Calculated properties

According to PBE+D3(BJ), Br$_{\mathrm{Se}}$ in Sc$_{2}$CuS$_{3}$Se (P$\bar{6}$m2) (1 out of 4) has a N(E) within ~0.4 eV of E$_{F}$ of 0.417 states/eV per atom, a spin polarisation near the Fermi level of -5.56 %, a net spin magnetisation per cell of 0.420 μB and a largest on-site spin moment of 0.051 μB.
According to PBEsol, Tl$_{2}$CrMnCl$_{6}$ (P4/mmm) has a N(E) within ~0.4 eV of E$_{F}$ of 0.119 states/eV per atom, a spin polarisation near the Fermi level of 64.19 % and a largest on-site spin moment of 4.340 μB.
According to PBE, Pb$_{8}$C$_{6}$SnGe (F$\bar{4}$3m) has a N(E) within ~0.4 eV of E$_{F}$ of 0.316 states/eV per atom and a mixing enthalpy with respect to P$\bar{4}$3m Pb$_{4}$C$_{3}$Ge and P$\bar{4}$3m Pb$_{4}$C$_{3}$Sn of 4.347 meV atom⁻¹.
According to AM05, Al substituting for Sn in Ag2InSn (P4/mmm) (25% Al) has a N(E) within ~0.4 eV of E$_{F}$ of 0.349 states/eV per atom.
According to LDA, Ta$_{3}$Ti (Fm$\bar{3}$m) has a N(E) within ~0.4 eV of E$_{F}$ of 1.512 states/eV per atom and a mixing energy relative to Ta and Ti in the Im$\bar{3}$m structure of 17.78 meV atom⁻¹.
According to WC, a 2D sheet of Nb$_{3}$SnSe$_{2}$S$_{6}$ has a N(E) within ~0.4 eV of E$_{F}$ of 0.436 states/eV per atom.
According to LDA, Ag substituting for Pb in Pd6ZnPb (P4/mmm) (1 in 4) has a N(E) within ~0.4 eV of E$_{F}$ of 0.860 states/eV per atom.
At the AM05 level, F$_{\mathrm{i}}^{0}$ in ThAgPO (P4/nmm) (supercell of 32 atoms) shows a N(E) within ~0.4 eV of E$_{F}$ of 0.208 states/eV per atom.
At the LDA level, Se$_{\mathrm{Te}}$ in B$_{2}$CTe (R3m) (1 out of 7) shows a N(E) within ~0.4 eV of E$_{F}$ of 0.198 states/eV per atom.
At the PBE level, Vac$_{\mathrm{Ge}}^{0}$ (next to 3 Fe and 6 Sc) in ScFeGe (P31m) (supercell of 27 atoms) shows a N(E) within ~0.4 eV of E$_{F}$ of 0.960 states/eV per atom, a spin polarisation near the Fermi level of -41.57 %, a net spin magnetisation per cell of 16.27 μB and a largest on-site spin moment of 2.256 μB.
At the optB86b-vdW level, Ga substituting for Si (site 3 of 3) in Si5C3Ge2 (Imm2) (20% Ga) (remark: doubtful) shows a N(E) within ~0.4 eV of E$_{F}$ of 0.080 states/eV per atom.
According to rev-vdW-DF2, NbMoS$_{2}$Se$_{2}$ (P$\bar{6}$m2) has a N(E) within ~0.4 eV of E$_{F}$ of 0.505 states/eV per atom.
At the PBEsol level, In$_{\mathrm{Ga}}^{0}$ in In$_{2}$GaSb$_{3}$ (P3m1) (supercell of 24 atoms) (remark: doubtful) shows a N(E) within ~0.4 eV of E$_{F}$ of 0.050 states/eV per atom.
According to LDA, NbWSe3S (Cm) (remark: doubtful) has a N(E) within ~0.4 eV of E$_{F}$ of 0.481 states/eV per atom.
According to PBEsol, Ni$_{2}$CuAl$_{3}$ (P4mm) has a N(E) within ~0.4 eV of E$_{F}$ of 0.322 states/eV per atom.
According to PBEsol, Fe$_{7}$Ru (Im$\bar{3}$m) has a N(E) within ~0.4 eV of E$_{F}$ of 0.970 states/eV per atom, a spin polarisation near the Fermi level of 30.83 % and a largest on-site spin moment of 2.315 μB.
At the PBE level, Vac$_{\mathrm{Ta}}^{0}$ in ditantalum silicide (I4/mcm) (supercell of 24 atoms) shows a N(E) within ~0.4 eV of E$_{F}$ of 0.587 states/eV per atom.
According to r2SCAN, Na$_{\mathrm{Hf}}$ in HfMoCN (P3m1) (1 out of 9) has a N(E) within ~0.4 eV of E$_{F}$ of 0.310 states/eV per atom.
According to PBEsol, Ta$_{2}$CrWN$_{4}$ (Pm) has a N(E) within ~0.4 eV of E$_{F}$ of 0.414 states/eV per atom, a spin polarisation near the Fermi level of 55.32 %, a largest on-site spin moment of 1.577 μB and a mixing enthalpy with respect to P$\bar{6}$m2 TaWN$_{2}$ and P$\bar{6}$m2 TaCrN$_{2}$ of -38.32 meV atom⁻¹.
According to AM05, HfNbS$_{4}$ (P$\bar{3}$m1) has a N(E) within ~0.4 eV of E$_{F}$ of 0.350 states/eV per atom.
At the WC level, TiNiSi (P-62m) shows a N(E) within ~0.4 eV of E$_{F}$ of 0.605 states/eV per atom.
According to MS2, CdNi2O4 (I41/amd) has a N(E) within ~0.4 eV of E$_{F}$ of 0.285 states/eV per atom, a spin polarisation near the Fermi level of 99.87 % and a largest on-site spin moment of 0.941 μB.
According to PW91, Ta$_{2}$NbGe$_{6}$ (C222) has a N(E) within ~0.4 eV of E$_{F}$ of 0.338 states/eV per atom.
At the LDA level, Cl substituting for Br in VPBr (P63mc) (1 in 8) (remark: doubtful) shows a N(E) within ~0.4 eV of E$_{F}$ of 0.711 states/eV per atom and a spin polarisation near the Fermi level of -1.57 %.